First-principles data

formula  symmetry  system  theory  remark  result  lab value
O2Si  Cmc2_1, orthorhombic  -  DFT (PBEsol)  -  formation energy -2.85 eV/atom  O2Si (α): formation enthalpy -910.7 kJ/mol (single crystal, 298.15 K, calorimetry)
Fe2Ir  Cmcm, orthorhombic  (0 1 0) face, slab thickness = 13.2 Å  PBEsol+DMFT  not the ground state  largest lasting moment of a d shell in the paramagnet 2.031 μB; largest instantaneous moment of a d shell 2.489 μB  -
N3Sr2V  C2/c, monoclinic  (0 0 1) face, slab thickness = 12.2 Å  DFT (PBEsol)  -  ionization potential 3.96 eV  -
TaNi6Zn  P4/mmm  Nb substituting for Ta, 1 in 4  DFT (r2SCAN)  -  substitution energy 0.28 eV  -
Ca3Ag2Ge4  C2/m  (010) surface, 8.7 Å film  hybrid DFT (HSE06)  doubtful: it includes the strain energy of another functional's geometry  surface energy 0.81 J/m2  -
BaInIrZn  R3m, rhombohedral  Cu atom occupying a Zn lattice site, substituted fraction x = 1/8  SevenNet-0 (machine-learned potential)  -  substitution energy 0.41 eV  -
In2O6VZn  P1, triclinic  N atom occupying an O lattice site (site 3 of 6), substituted fraction x = 1/18  DFT (r2SCAN)  -  net spin moment of the cell 2 μB; largest spin moment on one atom 0.812 μB  -
CaO8V3  C2/m, monoclinic  (1 1 0) face, slab thickness = 4.7 Å  DFT (PBEsol)  -  largest spin moment on one atom 0.719 μB  -
CuTi3  P4/mmm, tetragonal  (1 1 0) face, slab thickness = 8.1 Å  PET-OMat-S (machine-learned potential)  -  surface energy 1.68 J/m2  -
BaGeO6Os  P312, trigonal  (11-20) face, slab thickness = 7.7 Å  hybrid DFT (HSE06)  -  theoretical band gap 2.21 eV  -
Ba2O3Zn  C2/c, monoclinic  C atom occupying an O lattice site (site 1 of 4), substituted fraction x = 1/12  hybrid DFT (HSE06)  -  substitution energy 7.27 eV  -
InMgPt2  P4/mmm, tetragonal  Pb atom occupying an In lattice site, substituted fraction x = 1/8  DFT (r2SCAN)  -  lattice constant a 4.193 Å; lattice constant c 3.791 Å; mean distance from the doped site to its 12 nearest neighbours 2.910 Å; change in volume per atom 0.933 %  -
FeNb6Ru  Pm-3, cubic  -  DFT (r2SCAN)  -  density of states within about 0.4 eV of the Fermi level 0.763 states/eV per atom  -
Zr2TaNbNi4Ge8  I4mm  -  optB88-vdW  doubtful: it includes the strain energy of another functional's geometry  energy of mixing from ZrNbNi2Ge4 and ZrTaNi2Ge4 in the P4mm structure 0.163 meV/atom  -
Ag2Br6Cr  R-3, rhombohedral  2D form, number of layers: 2  rev-vdW-DF2  -  density of states within about 0.2 eV of the Fermi level 0.931 states/eV per atom; spin polarisation near the Fermi level 37.81 %; largest spin moment on one atom 2.828 μB  -
Co3CuNb2  R-3m, rhombohedral  neutral vacancy on the Co sublattice, 24 atoms per supercell  r²SCAN+rVV10  -  spin polarisation near the Fermi level 1.86 %; largest spin moment on one atom 1.661 μB  -
AgCuSnTe3  P2_1/m, monoclinic  -  PET-OMat-S (machine-learned potential)  -  volume 27.3 Å³/atom  -
Co5NbNiTa  P4/mmm, tetragonal  neutral vacancy on the Co sublattice (next to 8 Co and 4 Nb), 32-atom supercell, elemental reference states  DFT (PBEsol)  -  formation energy 2.33 eV  -
CoFe3Mn3  R3m, rhombohedral  -  optPBE-vdW  not the ground state  magnetic moment 0.31 μB/atom  -
RhSb2Sr6  -  (10-10) surface slab, around 8 Å in thickness, indices relative to the ordered structure's axes, outermost Sr exchanged for Ca  HISS+SOC  -  work function 2.83 eV  -
Cd3Mg3Se4Te2  P3m1, trigonal  Bi atom occupying a Se lattice site (site 1 of 4), substituted fraction x = 1/16  DFT (LDA)  doubtful  net spin moment of the cell 0.483 μB; largest spin moment on one atom 0.090 μB  -
CuTa  P4/nmm, tetragonal  (1 0 1) face, slab thickness = 10.4 Å  PET-MAD-S 1.6 (machine-learned potential)  -  surface energy 2.36 J/m2  -
Ni2Si2Zr  P4/nmm, tetragonal  -  r²SCAN+rVV10  -  density of states within about 0.2 eV of the Fermi level 0.395 states/eV per atom  -
La2RhSn4  Amm2, orthorhombic  (0 1 0) face, slab thickness = 11.5 Å  hybrid DFT (HSE06)  -  density of states within about 0.2 eV of the Fermi level 0.569 states/eV per atom  -
AlN2Ti3 MAX phase  -  neutral vacancy on the N sublattice, 48-atom supercell, elemental reference states  PET-OMat-S (machine-learned potential)  -  formation energy 3.54 eV  -
GeV5  Cmmm, orthorhombic  (1 0 0) face, slab thickness = 6.2 Å  PET-OMAD-S (machine-learned potential)  -  surface energy 2.39 J/m2  -
1T-Te2Ti  -  Bi atom occupying a Ti lattice site, substituted fraction x = 1/9  DFT (LDA)  -  density of states within about 0.4 eV of the Fermi level 0.532 states/eV per atom  -
Al8MgSr3  R3m, rhombohedral  neutral vacancy on the Mg sublattice, 48-atom supercell, elemental reference states  DFT (LDA)  doubtful: it includes the strain energy of another functional's geometry  formation energy 0.77 eV  -
HgZnSeTe  P3m1  (11-20) surface, 10.7 Å film  DFT (r2SCAN)  -  electron affinity 4.27 eV  -
Cu2ZnBr4  P-42m  Cd substituting for Cu, 1 in 8  hybrid DFT (HSE06)  -  theoretical widest gap near the Fermi level 1.637 eV; theoretical gap between filled and empty levels 0.454 eV; net spin moment of the cell 0.999 μB; largest spin moment on one atom 0.319 μB  -
GeHfMo  Pnma, orthorhombic  (1 0 0) face, slab thickness = 7.0 Å  hybrid DFT (HSE06)  -  density of states within about 0.2 eV of the Fermi level 0.514 states/eV per atom  -
inverse Heusler Fe2GaNi  -  -  optB86b-vdW  -  density of states within about 0.4 eV of the Fermi level 0.701 states/eV per atom; spin polarisation near the Fermi level -26.10 %; largest spin moment on one atom 2.560 μB  -